Calculated properties

We ran ωB97X-D3(BJ) on gaseous C2F5CH=CH2⁻ (doublet, much stretched, anion of: 3,3,4,4,4-pentafluoro-1-butene) (remark: the ion is at best metastable) and found that its ZPE correction is 1.782 eV. We ran a collision-limit estimate on ωB97M-V//PBE0-D3(BJ) on the gas-phase reaction ZrCl3(OEt) → ZrCl3 + OEt (remark: not checked against measurements) and found that its upper limit of log10 k∞ (k∞ in s⁻¹) at 200 °C is -33.9, its upper limit of log10 k∞ (k∞ in s⁻¹) at 300 °C is -24.6 and its upper limit of log10 k∞ (k∞ in s⁻¹) at 400 °C is -18.1. We ran scalar-relativistic LDA on the V–Ga pair (neutral atoms, isolated) (lowest electronic state found, head-on collision, by centre-of-mass energy) (remark: not checked against measurements) and found that its distance of closest approach at 1000 eV is 0.527 angstrom and its distance of closest approach at 3000 eV is 0.369 angstrom. When the aqueous conversion of [Zr(C2H3O2)(OH)3(H2O)2] (distorted octahedral, singlet, ligand bound by 1 carboxyl O) to [Zr(C2H3O2)(OH)3(H2O)2] (pentagonal bipyramidal, singlet, ligand bound by 2 carboxyl O) (ligand, in any protonation state: acetate) is calculated with LC-ωPBE-D3(BJ)/SMD//B3LYP-D4 with no outer waters (remark: not checked against measurements), the Gibbs energy change under standard-state conditions at 25 °C is 10.8 kJ mol⁻¹. When site-exchange disorder in Os2Al3 in I4/mmm (long-range order parameter 0.00, where 1 is ordered and 0 random, begun with parallel moments) is calculated with LDA on PBEsol geometries (remark: the lattice partly rebuilt itself on relaxing; a cell changed shape, which a film might not allow), the magnetic moment magnitude averaged over atoms is 0.00 μB and the max. abs. site magnetic moment is 0.00 μB. When an O atom (bonded to 3 Ga at 1.84 to 1.99 Å) in amorphous Ga2O3 (defect-free, quenched sample 3) is calculated with r²SCAN (remark: such values missed their lab check; a learned potential made the glass), the ¹⁷O quadrupolar coupling constant C_Q is 4.72 MHz and the asymmetry parameter of the nuclear quadrupole interaction is 0.47. We ran ωB97M-V//ωB97X-D3(BJ) on gas-phase negative ion formation via e⁻ + MoSCl3 → MoCl3⁻ + S (remark: not checked against measurements; unsure, as CCSD(T) disagrees) and found that its E_th (thermochemical, 0 K) is 1.24 eV. When the reaction Si-O + HF → Si-F + H-O of one molecule with one Si-O bond in amorphous SiO2 with one OH group to six Si (modelled as Si36O75H6) (at one 1.64 Å bond picked for a low transition state, with the attacked Si bonded to 4 O, and the leaving O to 2 Si at an angle of 120° to the bond, with the molecule beside it, before it reacts) is calculated with r2SCAN+rVV10 (remark: the glass is a bond-switching model), the Bader charge on the attacked Si atom is 3.25 e, the q_Bader(leaving O) is -1.63 e, the Bader charge on the F atom of the molecule is -0.77 e and the QTAIM charge of the transferred H atom is 0.75 e. We ran LDA on r2SCAN geometries on the coherent twin interface on the (111) plane in Si in Fd-3m (under 2% tensile biaxial strain in the plane) (remark: not checked against measurements) and found that its fault energy per unit area is 21.5 mJ/m². When the gas-phase silylation Rh(cod)Cp + SiH4 → Rh(SiH3)(cod) + CpH (cod: 1,5-cyclooctadiene) is calculated with transition-state theory with Eckart tunneling on ωB97M-V//ωB97X-D3(BJ) (remark: not checked against measurements; one step's saddle wasn't found in DFT), the log10 of the per-collision reaction probability at 100 °C in the high-pressure limit is -24.4, the log10 of the per-collision reaction probability at 200 °C in the high-pressure limit is -20.1, the log10 of the per-collision reaction probability at 300 °C in the high-pressure limit is -17.2 and the log10 of the per-collision reaction probability at 400 °C in the high-pressure limit is -15.1. We ran vdW-DF2 on the SiH4 + bare WC(0001) (W-terminated) system (coverage 1.14 per nm², intact) (remark: at best metastable, as a reacted form is lower in r2SCAN+rVV10) and found that its shortest Si_ads–W_surf bond distance is 2.60 angstrom. We ran HSE06 on r2SCAN geometries on an O atom (bonded to 4 Zn at 1.91 to 2.10 Å) in amorphous In-Zn-O with In:Zn = 1:1 (defect-free, quenched sample 2) (remark: such values missed their lab check; a learned potential made the glass; the sign means little, as η is near 1) and found that its ¹⁷O quadrupolar coupling constant C_Q is 1.95 MHz. We ran ωB97M-V/C-PCM//B3LYP-D4 on acid hydrolysis of the Si–O bond in Si(OH)3-OAl(OH)2(H2O) (aluminum silicate cluster model) with H3O⁺ in aqueous solution (3 further explicit waters, etchant at 1 mol/L, associative path) (remark: this method missed its lab check; the metal has fewer neighbors than in many solids, so may react far more easily than its film; the metal may hold too few waters; forms with a further bridge, which can be much lower, were left out) and found that its free energy of activation ΔG_act (25 °C, max. rise from reactants or any prior minimum) is 78.9 kJ mol⁻¹ and its log10 of the pseudo-first-order Eyring rate constant per bond in s⁻¹ at 25 °C and 1 mol/L etchant is -1.0. We ran rev-vdW-DF2 on detachment of C2H4 from surface-bound Ir(C2H4), with both C2H4 and Ir staying adsorbed, on Ir(111) (remark: this method puts whole depositions too far uphill) and found that its energy of reaction with all species adsorbed separately is 0.68 eV. When a gain peak (mostly the antisymmetric deformation of CH3 bonded to Si) in the infrared difference spectrum (after less before, reacting groups only, field normal to the surface, 20 cm-1 line width) of the step O-H* + SiMe3(OEt) → O-SiMe3* + EtOH on amorphous SiO2 with 4.1 OH per nm² (1.5 nm² cell) is calculated with r2SCAN+rVV10 (remark: not checked against measurements; one small patch, and a learned potential made the glass; the product may have lower forms), the per-cell gain in infrared absorption intensity, given as that of one equally tall line is 6.8 km/mol. We ran HSE06 on r2SCAN+rVV10 geometries on monoclinic (P21/c) HfO2 with Ce on 12.5% of the cation sites, with the dopants filling adjacent cation planes in turn, normal to the polar phase's c axis (stress-free, Hf28Ce4O64 cell) (remark: not checked against measurements) and found that its HOMO energy relative to the polar Pca2_1 phase, anion-aligned is -0.03 eV and its CBM position referenced to the CBM of the polar Pca21 phase, using anion alignment is -0.01 eV. When the band of the Si-H stretch of SiH bonded to two Ge and Si (one mode per cell) at the reacting site after the step SiH2Cl2(g) → SiHCl2* + H* (at the two atoms of one dimer (bare Si and bare Si)) on clean Si0.25Ge0.75(001)-2×1 (2.5 nm² cell) is calculated with rev-vdW-DF2 (remark: the product may have lower forms), the average length of the stretching bonds is 1.507 angstrom. We ran r²SCAN on HfO2 (polar orthorhombic Pca2₁) doped with Ca on 3.12% of the cation sublattice and charge-balanced by vacancies on 1.56% of O sites ((001) film at 0% biaxial strain, one quasi-random Hf31CaO63 cell, uniform polarization reversal with the polar and spacer layers swapping roles) (remark: not checked against measurements) and found that its energy barrier for polarization reversal is 43.7 meV per formula unit, its reaction energy of polarization switching, E_final − E_initial, without dopant rearrangement is 17.0 meV per formula unit and its spontaneous polarization P_s (half the switched charge along c) is 48.4 μC cm⁻². When Cu–I bond cleavage in adsorbed CuI, leaving Cu* and I*, on θ-CuAl2(001) with Al termination is calculated with optB88-vdW//rev-vdW-DF2 (remark: this method puts whole depositions too far uphill; the surface itself rearranges), the energy of reaction with all species adsorbed separately is 0.21 eV. We ran r2SCAN+rVV10 on P21/c Hf0.5Zr0.5O2 with 3.12% of the cations replaced by Sr, charge-balanced by O vacancies at 1.56% site concentration (stress-free, one quasi-random Zr16Hf15SrO63 cell) (remark: not checked against measurements) and found that its pseudocubic lattice parameter, shortest axis is 5.121 angstrom, its pseudocubic lattice parameter b_pc, with a_pc ≤ b_pc ≤ c_pc is 5.220 angstrom and its longest pseudocubic lattice parameter is 5.290 angstrom. When EtI adsorbed on TiN(111), with a full layer of NH in the places of the next N (coverage 1.08 per nm², intact) is calculated with vdW-DF2 (remark: not checked against measurements; an idealized termination), the E_ads (negative for stable adsorption) is -0.39 eV. We ran r2SCAN+rVV10 with HSE06 band edges on a Ti-for-Ge substitution in rhombohedral GeTe (remark: this method missed its lab check on levels) and found that its zero-phonon line for electron capture in charge state +1 is 0.38 eV, its lattice reorganization energy λ (e⁻ capture, initial q = +1) is 0.09 eV and its FWHM at 300 K of the luminescence from electron capture by a centre of charge +1 is 0.16 eV. We ran r2SCAN-D4//ωB97X-D3(BJ) on gaseous Ga(tBu)2 (name: bis(tert-butyl)gallium) (remark: not checked against measurements) and found that its IE_v is 6.39 eV, its first adiabatic ionization energy is 5.59 eV, its vertical electron affinity EA_v is 0.68 eV, its adiabatic electron affinity is 1.09 eV and its negative-ion vertical detachment energy is 1.35 eV. When MoCl5 adsorbed on a full inhibitor layer of butylphosphonic acid (bound by BuPO3H2 + OH* → PC4H10O3* + H2O; 5.4 per nm²), less one molecule per cell, on amorphous Al2O3 with 7.2 OH per 100 Å² of surface (1.11 nm² cell) is calculated with transition-state theory on r2SCAN+rVV10 (remark: not checked against measurements; one patch of a glass that a learned potential made; the reference layer relaxed to a lower form; the slab has a lower form; with estimated vibrations), the Arrhenius E_a for molecular desorption at 400 °C is 1.42 eV, the log10(ν_des / s⁻¹) for desorption of the intact molecule at 400 °C is 19.4, the decadic logarithm of the molecular desorption rate constant in s⁻¹ at 250 °C is 5.7, the decadic logarithm of the molecular desorption rate constant in s⁻¹ at 400 °C is 8.8 and the decadic logarithm of the molecular desorption rate constant in s⁻¹ at 550 °C is 10.7.